Simulation summary

PBEsol gives Zn5CdSe4Te2 (P31m) (+1.6% biaxial strain in the (0001) plane, other dimensions held) an electron effective mass of 0.08 m0.